Calculated properties

According to r2SCAN+rVV10//rev-vdW-DF2, the reaction CH3OH* + O* → CH3O* + OH* on Mo(110) (remark: not checked against measurements) has a reaction energy (each species adsorbed separately) of -0.53 eV.
At the rev-vdW-DF2//r2SCAN+rVV10 level, the reaction Si2H5* → SiH(SiH3)* + H* (decomposition of an adsorbed fragment; the group's H moves to a surface Si atom that is two bonds from its site, and its Si atom bonds to a surface Si atom that is two bonds from its site) at the two atoms of one dimer (Si-Si2H5 and Si-H) on otherwise clean Si(001)-2×1 (2.36 nm² cell) (remark: not checked against measurements; a bare dimer is flat rather than buckled in some state) shows a reaction energy (to the product, at the best site found) of -0.69 eV.
At the ωB97M-V//r2SCAN+rVV10 level, the etch step *Hf + *OH + HBr(g) → *Hf-Br + H2O(g) (HBr turning OH into H2O) on monoclinic HfO₂(1̄11) hydroxylated with 2.3 terminal OH, 2.3 bridging OH and 2.3 H₂O per nm² (1.31 nm² cell) (remark: not checked against measurements) shows a reaction energy (from the separated reactants to the separated products) of -0.57 eV, a reaction energy (from the separated reactants to the adsorbed products, before desorption) of -1.69 eV and a desorption energy of the gaseous product of 1.12 eV.
According to optB88-vdW//r2SCAN+rVV10, the reaction Ru(tmm)(CO)3 → Ru(tmm)(CO)2* + CO (Ru(tmm)(CO)3 = tricarbonyl(trimethylenemethane)ruthenium) at a full inhibitor layer of CF3COOH (bound by CF3COOH + OH* → C2O2F3* + H2O; 3.4 per nm²) on a-SiO₂ with a surface OH coverage of 4.1 per nm² (1.45 nm² cell) (remark: not checked against measurements; one patch of a glass that a learned potential made; the slab has a lower form) has a reaction energy (from the separated reactants to the adsorbed products) of 1.15 eV.
At the RPBE//rev-vdW-DF2 level, Ti(NH₃)F(ads) → Ti(NH₂)F(ads) + H(ads) on TiN(100) with mixed N/Ti termination (remark: this method puts whole depositions too far uphill) shows a reaction energy (each species adsorbed separately) of -0.71 eV.
According to r2SCAN+rVV10, the reaction EtOH → OEt* + H* (by O-H scission; EtOH = ethanol) on hydroxylated m-ZrO₂(1̄11) surface (4.5 bridging OH/nm²) (1.33 nm² cell) (remark: not checked against measurements) has a reaction energy (from the separated reactants to the adsorbed products) of -1.00 eV.
At the r2SCAN+rVV10//rev-vdW-DF2 level, the elementary step SiCl₂* → SiCl* + Cl* on NiSi(111) (Ni/Si termination, Si precoverage 13.0 nm⁻²) (1.16 nm² cell) (remark: not checked against measurements) shows a reaction energy (each species adsorbed separately) of -0.27 eV.
At the rev-vdW-DF2 level, the dissociation step *CH₃NC(CH₃)(O)O → *CH₃C(O)O + *CH₃N on the (111) facet of Cu (remark: not checked against measurements) shows a reaction energy (each species adsorbed separately) of -1.25 eV.
At the optB88-vdW//r2SCAN+rVV10 level, the reaction HfI4 → HfI3* + I* at a full inhibitor layer of pyridine (bound by pyridine → C5H4N* + ½ H2; 4.7 per nm²) on bare W(110) (1.48 nm² cell) (remark: not checked against measurements; the inhibitors move aside, over an unknown barrier) shows a reaction energy (from the separated reactants to the adsorbed products) of 0.16 eV.
At the r2SCAN+rVV10//rev-vdW-DF2 level, the β-Mo₂N(001) surface reaction MoNCl₄(ad) + H(ad) → MoNCl₃(ad) + HCl(ad) (Mo/N termination) (remark: this method puts whole depositions too far uphill) shows a reaction energy (each species adsorbed separately) of 0.86 eV.
According to RPBE//rev-vdW-DF2, the elementary step CH₃NH* + * → CH₃N* + H* on Rh(111) (remark: not checked against measurements) has a reaction energy (each species adsorbed separately) of -0.46 eV.
According to r2SCAN+rVV10, the reaction [C2H3O2]* + Mo(PhEt)2 → [C2H3O2]Mo(PhEt)* + PhEt (Mo(PhEt)2 = bis(ethylbenzene)molybdenum) at a full inhibitor layer of acetic acid (bound by AcOH + NH2* → C2H3O2* + NH3; 4.3 per nm²) on amorphous Si3N4 with 4.3 NH2 and 4.3 NH per nm² (1.16 nm² cell) (remark: not checked against measurements; its edge-sharing tetrahedra may be unusually reactive; one patch of a glass that a learned potential made; the slab has a lower form) has a reaction energy (from the separated reactants to the adsorbed products) of 0.78 eV and a reaction energy (from the separated reactants to the separated products) of 0.30 eV.
At the optB88-vdW//rev-vdW-DF2 level, the reaction Sc(Me-amd)3* → Sc(Me-amd)2* + Me-amd* on Al/Sc-terminated Al3Sc(111) (Me-amd: N,N'-dimethylacetamidinate) (remark: this method puts whole depositions too far uphill) shows a reaction energy (each species adsorbed separately) of -0.28 eV.
At the optB88-vdW//rev-vdW-DF2 level, the reaction SiHCH3* → CH3* + SiH* on Si-terminated MnP-type RhSi(011) (axes b < a < c) (remark: not checked against measurements) shows a reaction energy (each species adsorbed separately) of 0.04 eV.
According to optB88-vdW//r2SCAN+rVV10, the reaction [C6H6N]* + HfCl4 → Cl* + [C6H6N]HfCl3 at a full inhibitor layer of aniline (bound by aniline + OH* → C6H6N* + H2O; 4.5 per nm²) on a-Al₂O₃ with a surface OH coverage of 7.2 per nm² (1.11 nm² cell) (remark: not checked against measurements; one patch of a glass that a learned potential made; the slab has a lower form) has a reaction energy (from the separated reactants to the separated products) of 0.79 eV.
According to ωB97M-V//r2SCAN+rVV10, the reaction [C2H5O]* + MoO2Cl2 → Cl* + [C2H5O]MoO2Cl at a full inhibitor layer of ethanol (bound by EtOH + OH* → C2H5O* + H2O; 4.1 per nm²), less one molecule per cell, on a-TiO₂ with a surface OH coverage of 4.1 per nm² (1.46 nm² cell) (remark: not checked against measurements; in the adsorbed product the ligand only bridges to the surface; one patch of a glass that a learned potential made) has a reaction energy (from the separated reactants to the adsorbed products) of -1.48 eV.
According to RPBE//r2SCAN+rVV10, the reaction H* + H* → H2(g) (recombinative desorption) at facing atoms of two dimer rows (Ge-H and Ge-H) on Si(001)-(2×1) with no spectator adsorbates around the reaction site (2.36 nm² cell) (remark: not checked against measurements; a bare dimer is flat rather than buckled in some state; a state with two lone dangling bonds may have a lower, spin-polarized form) has a reaction energy (to the separated products) of 0.44 eV and a reaction energy (to the adsorbed products, before desorption) of 1.35 eV.
At the rev-vdW-DF2 level, the conversion of adsorbed Ir(CH₂CHCH₂)(CO)₃ and adsorbed oxygen into adsorbed Ir(CO)₃ and adsorbed CH₂CH(CH₂)O on Ir(111) (remark: this method puts whole depositions too far uphill; a bond is so stretched that an adsorbate may be little more than its pieces; a ligand is bound by another atom than usual) shows a reaction energy (each species adsorbed separately) of -0.04 eV.
At the optB88-vdW//rev-vdW-DF2 level, CH₃CNCH(ads) → CH₂CNCH(ads) + H(ads) on IrAl(110) with mixed Al/Ir termination (remark: not checked against measurements) shows a reaction energy (each species adsorbed separately) of 0.32 eV.
According to r2SCAN+rVV10//rev-vdW-DF2, the reaction AlH2(iPr-amd)* → AlH(iPr-amd)* + H* on Al-terminated θ-CuAl2(001) (iPr-amd: N,N'-diisopropylacetamidinate) (remark: this method puts whole depositions too far uphill) has a reaction energy (each species adsorbed separately) of 0.70 eV.
According to optB88-vdW//rev-vdW-DF2, the reaction Ti(C2H4)CpCl2* → TiCpCl2* + C2H4* on Al-terminated Al3Ti(110) (remark: this method puts whole depositions too far uphill) has a reaction energy (each species adsorbed separately) of -0.57 eV.
According to r2SCAN+rVV10//rev-vdW-DF2, the ring-opening step cyclo[CCCH(O)CHCHCH]* -> CHCHCHCCCHO* on the Ru(101̄1) surface (remark: not checked against measurements) has a reaction energy (each species adsorbed separately) of -0.77 eV.
At the rev-vdW-DF2 level, SiHF₂(ads) → SiHF(ads) + F(ads) on CoSi(100) with mixed Co/Si termination (remark: not checked against measurements) shows a reaction energy (each species adsorbed separately) of 0.57 eV.
At the r2SCAN+rVV10//rev-vdW-DF2 level, the elementary step CH₃CH(C)NCHC* + * → CH₃C(C)NCHC* + H* on Ni(111) (remark: not checked against measurements) shows a reaction energy (each species adsorbed separately) of -0.54 eV.
At the RPBE//rev-vdW-DF2 level, the reaction Ti(CH3)Cl3* + Si* → Ti(CH3)Cl2* + SiCl* on Si-terminated C54-TiSi2(111) (remark: this method puts whole depositions too far uphill; the surface itself rearranges; a pose that displaces a surface atom is lower) shows a reaction energy (each species adsorbed separately) of 0.48 eV.
According to RPBE//rev-vdW-DF2, the reaction CoH(tmeda)Cl* → Co(tmeda)Cl* + H* on Al/Co-terminated CoAl(110) (tmeda: tetramethylethylenediamine) (remark: this method puts whole depositions too far uphill; the program warned about an electronic state) has a reaction energy (each species adsorbed separately) of 0.01 eV.
According to rev-vdW-DF2//r2SCAN+rVV10, the reaction Ru(dmpd)2 → C14H21Ru* + H* (by C-H scission, on the surface's metal atoms; Ru(dmpd)2 = bis(2,4-dimethylpentadienyl)ruthenium) on bare cubic TaN(100), distorted (1.54 nm² cell) (remark: not checked against measurements; its electronic state is in doubt; other bonds change too; the ideal slab's distortion is peculiar to this cell) has a reaction energy (from the separated reactants to the adsorbed products) of -4.22 eV.
At the r2SCAN+rVV10 level, the reaction Ge-H* + SiMe3(NMe2) → Ge-SiMe3* + HNMe2 (SiMe3(NMe2) = (dimethylamino)trimethylsilane) on Ge(100)-(2×1), with one H on each dimer atom (1.28 nm² cell) (remark: not checked against measurements) shows a reaction energy (from the separated reactants to the adsorbed products) of -0.41 eV, a reaction energy (from the separated reactants to the separated products) of -0.09 eV and a desorption energy of the gaseous product of 0.31 eV.
According to rev-vdW-DF2//r2SCAN+rVV10, the reaction In (adatom) + Ga (top layer) → In (top layer) + Ga (adatom) (an adatom's exchange into the top layer) on clean GaAs(110) surface (1.35 nm² cell) (remark: not checked against measurements) has a reaction energy of 0.44 eV.
According to optB88-vdW//rev-vdW-DF2, the reaction CH2OH* → HCHO* + H* on Ni-terminated δ-Ni2Si(100) (axes b < a < c) (remark: not checked against measurements) has a reaction energy (each species adsorbed separately) of -0.09 eV.
According to optB88-vdW//rev-vdW-DF2, the reaction CH2C(O)CHC(C)O* → CH2C(O)CHCO* + C* on Co(0001) (remark: not checked against measurements) has a reaction energy (each species adsorbed separately) of 0.25 eV.
According to RPBE//rev-vdW-DF2, the reaction MoO(OH)Cl2* → MoO2Cl2* + H* on Si-terminated Mo3Si(110) (remark: this method puts whole depositions too far uphill) has a reaction energy (each species adsorbed separately) of 0.32 eV.